DFT results

## Ni5PtAl6 (Cmmm, #65)
r2SCAN results
states at the Fermi level per eV per atom of its element (Ni 3d): 0.46
states at the Fermi level per eV per atom of its element (Pt 5d): 0.24
states at the Fermi level per eV per atom of its element (Al 3p): 0.23

## SrCaPtAu (F-43m, #216)
r2SCAN results
nearest neighbours (Ca–Pt): 3.15 Å
nearest neighbours (Sr–Au): 3.15 Å
nearest neighbours (Sr–Pt): 3.15 Å

## Cr4TiSe8 (P-3m1, #164)
r2SCAN results
magnetisation: 0.51 T
spin polarisation at Fermi level: 29 %

## InV(BF4)F2 (P1)
r²SCAN+U+rVV10 results
other spins edge below the valence band top: 1.23 eV
other spins edge above the conduction band bottom: 0.06 eV

## Li2ScNpO6 (R3)
r2SCAN results
mean Bader basin volume (Li): 3.1 Å³
mean Bader basin volume (Sc): 8.4 Å³
mean Bader basin volume (Np): 13.0 Å³
mean Bader basin volume (O): 14.2 Å³

## La2Cu4Zn3In (P-4m2, #115)
r2SCAN results
colour CIELAB (L*): 84
colour CIELAB (a*): -1
colour CIELAB (b*): 8
colour CIELAB (C*): 8

## FeNi3 (Pmmn, #59)
r2SCAN results
mean Bader basin volume (Fe): 10.1 Å³
mean Bader basin volume (Ni): 11.1 Å³

## CuInHfSe2S (Cmcm, #63)
HSE06 results
calculated band gap: 1.16 eV

## Ag5Zn2Al (Pbam)
r2SCAN results
reflectance (450 nm): 71 %
reflectance (550 nm): 71 %
reflectance (633 nm): 72 %
reflectance (650 nm): 73 %

## AlAsBr6 (C2/m)
r²SCAN+rVV10 shifted to the HSE06 gap results
refractive index at 589 nm (along b): 2.02
refractive index at 589 nm (at 25° from a): 2.10
refractive index at 589 nm (at 49° from c): 2.19

## SmMnSi (P4/nmm, #129)
r2SCAN results
reflectance (450 nm): 45 %
reflectance (550 nm): 48 %
reflectance (633 nm): 50 %
reflectance (650 nm): 50 %

## Hf3Ru3GeAs2 (P-62m, #189)
r2SCAN results
field gradient Vzz (Hf): -12.1 ×10²¹ V/m²
field gradient's asymmetry (Hf): 0.28
quadrupole coupling size (Hf): 989 MHz
highest NQR line (Hf): 210 MHz
field gradient Vzz (Ru): -4.87 ×10²¹ V/m²
field gradient's asymmetry (Ru): 0.16

## V5Se2S2 (C2/m)
r2SCAN results
states at the Fermi level per eV per atom of its element (V 3d): 0.10
states at the Fermi level per eV per atom of its element (Se 4p): 0.005
states at the Fermi level per eV per atom of its element (S 3p): 0.006

## Ba3Te2F2 (C2/m, #12)
r²SCAN+rVV10 results
elastic constant (C11): 57.4 GPa
elastic constant (C12): 16.1 GPa
elastic constant (C13): 24.8 GPa
elastic constant (C22): 74.9 GPa
elastic constant (C23): 40.2 GPa
elastic constant (C33): 68.0 GPa

## Tl2HBr3 (C2/c, #15)
r²SCAN+rVV10 results
nearest neighbours (H–Br): 1.70 Å
nearest neighbours (Tl–Br): 3.22 Å

## NaSrYCl6 (P-31c)
r²SCAN+rVV10 shifted to the HSE06 gap results
refractive index at 589 nm (across c): 1.70
refractive index at 589 nm (along c): 1.68